Calculations on zinc on the gallium site in Ga7AlAs8 (space group F-43m) (ordered alloy, 24g Wyckoff site, 4-fold As coordination, average bond length 2.46 Å) with DD-RSH-CAM yield a nearest-neighbour Zn–As distance, charge state -1 of 2.45 angstrom and an off-center displacement of Zn (charge state -1) of 0.01 angstrom.